orthorhombic YAgO (Cmce) by r²SCAN => L* value 72, redness (a*) -1, b* 12, CIELAB chroma C* 12
trigonal YScPt2Ga2 (P-3m1) by r²SCAN => L* value 69, redness (a*) 3, b* -1, CIELAB chroma C* 3
TaPd2Au2 (C2/m) by r²SCAN => L* value 79, redness (a*) 0.00, b* 3, CIELAB chroma C* 3
CaAu4As (F-43m) by r²SCAN => L* value 79, redness (a*) 1, b* 1, CIELAB chroma C* 1